Within r2SCAN+rVV10 on rescaled r2SCAN geometries, phosphorus trapped by the gold vacancy in gold dialuminide (AuAl2) in Fm-3m (P coordinated by 8 Al) (remark: not checked against measurements; the lowest interstitial has a host atom off its site, which may take a high barrier to reach; in the undisturbed crystal it would dissolve less, bind to vacancies more strongly and perhaps move faster) is found to have a ZPE-uncorrected E_bind(P_i–vacancy) with attraction taken as positive of 3.84 eV and a trapping energy of interstitial phosphorus at the vacancy (positive if trapping is favourable, including r2SCAN zero-point energy) of 3.84 eV.
Within PBEsol on rescaled r2SCAN geometries, phosphorus trapped by the silicon vacancy in titanium disilicide (TiSi2) in Cmcm (minimum-energy V_Si site, local environment of P: 2 Si, 6 Ti) (remark: not checked against measurements; the lowest interstitial has a host atom off its site, which may take a high barrier to reach; in the undisturbed crystal it would dissolve less, bind to vacancies more strongly and perhaps move faster) is found to have a ZPE-uncorrected E_bind(P_i–vacancy) with attraction taken as positive of 5.54 eV and a trapping energy of interstitial phosphorus at the vacancy (positive if trapping is favourable, including r2SCAN zero-point energy) of 5.54 eV.
Within r2SCAN+rVV10 on rescaled r2SCAN geometries, phosphorus trapped by the rhodium vacancy in rhodium aluminide (RhAl) in Pm-3m (P coordinated by 8 Al and 6 Rh) (remark: not checked against measurements; the small cell strains the interstitial, raising its energy) is found to have a ZPE-uncorrected E_bind(P_i–vacancy) with attraction taken as positive of 4.19 eV and a trapping energy of interstitial phosphorus at the vacancy (positive if trapping is favourable, including r2SCAN zero-point energy) of 4.24 eV.
Within PBEsol on rescaled RPBE geometries, the bound vacancy–phosphorus pair in nickel (Ni) in Fm-3m (ferromagnetic, P with 12 Ni neighbors) (remark: not checked against measurements) is found to have a ZPE-uncorrected E_bind(P_i–vacancy) with attraction taken as positive of 4.20 eV and a P–vacancy binding energy (relative to interstitial P, positive for attraction, including RPBE zero-point energy) of 4.25 eV.
P trapped at a vacancy of Al in Ni2Al3 in P-3m1 (the lowest of the inequivalent Al sites, P next to 5 Ni and 6 Al) was studied in RPBE on rescaled r2SCAN geometries (remark: not checked against measurements; includes the vacancy's move to another kind of site), where its ZPE-uncorrected E_bind(P_i–vacancy) with attraction taken as positive equals 3.15 eV and its trapping energy of interstitial phosphorus at the vacancy (positive if trapping is favourable, including r2SCAN zero-point energy) equals 3.15 eV.
Within r2SCAN, P trapped at a vacancy of N in TiN in Fm-3m (P next to 6 Ti) (remark: not checked against measurements; the small cell strains the interstitial, raising its energy) is found to have a ZPE-uncorrected E_bind(P_i–vacancy) with attraction taken as positive of 6.97 eV and an E_bind(P_i–vacancy) incl. ZPE (attraction positive) of 6.97 eV.